rev-vdW-DF2 run on surface reaction Co(CH₃C(O)CHC(CH₂)O)(acac)(ads) → Co(acac)(ads) + CH₃C(O)CHC(CH₂)O(ads) on the Co/Si termination of CoSi(100), acac: acetylacetonate (remark: this method puts whole depositions too far uphill) finished: reaction energy E_rxn, non-interacting separate adsorbates = -0.81 eV